{"compound": "cubic Si", "space_group": "Fd-3m, No. 227", "system": "under uniaxial compression along [111], all other stress components relaxed", "method": "r2SCAN", "deformation energy (0.8% compressive strain) [meV per atom]": 0.8, "deformation energy (2% compressive strain) [meV per atom]": 4.9, "deformation energy (4% compressive strain) [meV per atom]": 20.0, "deformation energy (6% compressive strain) [meV per atom]": 45.6, "deformation energy (8% compressive strain) [meV per atom]": 81.7, "deformation energy (10% compressive strain) [meV per atom]": 127.9}
{"compound": "AlN", "space_group": "P63mc, No. 186", "system": "ordered alloy with Ga substituting for 1 of 2 Al atoms, hexagonal wurtzite, P3m1-symmetric AlGaN2 cell with no net charge, containing pure Ga (0001) atomic layers, stretched along [0001], free of lateral and shear stress", "method": "r2SCAN", "deformation energy ΔE at 1% strain in tension [meV per atom]": 1.2, "deformation energy ΔE at 2.5% strain in tension [meV per atom]": 7.7, "deformation energy ΔE at 5% strain in tension [meV per atom]": 30.9, "deformation energy ΔE at 7.5% strain in tension [meV per atom]": 68.2, "deformation energy ΔE at 10% strain in tension [meV per atom]": 117.6, "deformation energy ΔE at 12.5% strain in tension [meV per atom]": 176.1}
{"compound": "hexagonal GaN", "space_group": "P63mc, No. 186", "system": "wurtzite, (10-10)[0001] shear, all other stress components relaxed", "method": "r2SCAN", "stored elastic energy under 1.4% shear deformation [meV per atom]": 0.7, "stored elastic energy under 3.5% shear deformation [meV per atom]": 4.2, "stored elastic energy under 7% shear deformation [meV per atom]": 16.8, "stored elastic energy under 10.5% shear deformation [meV per atom]": 37.9, "stored elastic energy under 14% shear deformation [meV per atom]": 67.2, "stored elastic energy under 17.5% shear deformation [meV per atom]": 104.6}